grain-boundary diffusion of Co along the (11-24)[1-100] symmetric tilt boundary of hcp Ru | DFT (PBEsol) (remark: the same calculation in r2SCAN missed its lab check) | segregation energy from the Ru lattice interior, most stable bulk site as reference (negative = stable segregation): -0.36 eV
Re diffusion along the coincidence interface of Ru(0001) with Ti-terminated TiN(111), matched at 16:13 surface cells, rotated by 13.9°, TiN strained by 0.3% and 0.3% | DFT (PBEsol) (remark: the same calculation in r2SCAN missed its lab check; an idealized interface) | segregation energy from the Ru lattice interior, most stable bulk site as reference (negative = stable segregation): -0.06 eV
Cu diffusion along the coincidence interface of Ru(0001) with N-terminated wurtzite AlN(000-1), 4:3 surface unit cells, twist angle 30°, in-plane strain in AlN of 0.5% and 0.5% | r2SCAN meta-GGA (remark: this method missed its lab check; an idealized interface) | segregation energy from the Ru lattice interior, most stable bulk site as reference (negative = stable segregation): -0.64 eV
Zn diffusion along the coincidence interface of Ru(0001) with Si-terminated 3C-SiC(111), matched at 4:3 surface cells, rotated by 30°, SiC strained by 1.4% and 1.4% | RPBE (remark: the same calculation in r2SCAN missed its lab check; an idealized interface) | segregation energy from the Ru lattice interior, most stable bulk site as reference (negative = stable segregation): -0.71 eV
H diffusion along the coincidence interface of Ru(0001) with Ti(0001), coincidence lattice with 16:13 surface cells, θ = 13.9°, ε(Ti) = 2.2%, 2.2% | r2SCAN meta-GGA (remark: this method missed its lab check; an idealized interface; metastable, as the host can rebuild around the defect; the defect probably lies lower away from the interface) | segregation energy from the Ru lattice interior, most stable bulk site as reference (negative = stable segregation): -0.57 eV